At the PBEsol level, the (100) surface of NbSiAs (P4/nmm) (13.9 Å film) shows a mean distance to the nearest neighbour of 2.569 Å, a distance between the film's outermost nuclei of 12.17 Å and a shortest distance between two atoms of 2.428 Å.